## Al₄Ni₁₃Sb₂Si₂O₂₈ (space group C2/m)
r2SCAN+U results
magnetisation: 0.32 T

## Cs3AgCa2Cl9 (space group P-3m1)
r2SCAN+rVV10 results
magnetisation: 0.026 T
spin polarisation at Fermi level: -100 %

## FeTa₄As (space group P4/mcc)
r2SCAN results
magnetisation: 0.019 T
spin polarisation at Fermi level: -7 %

## TiV4Cr (space group P4/mmm)
r2SCAN results
magnetisation: 0.050 T
spin polarisation at Fermi level: 17 %

## TiPO₄ (space group C2/c)
r2SCAN+U results
magnetisation: 0.16 T

## RhCoTi₂ (space group P4/mmm)
r2SCAN results
magnetisation: 0.33 T
spin polarisation at Fermi level: 44 %

## CrHf₆Sb₂ (space group P6̄2m)
r2SCAN results
magnetisation: 0.16 T
spin polarisation at Fermi level: 21 %

## Ru₄Sr₃O₁₂ (space group I4/mmm)
r2SCAN results
magnetisation: 0.50 T
spin polarisation at Fermi level: -86 %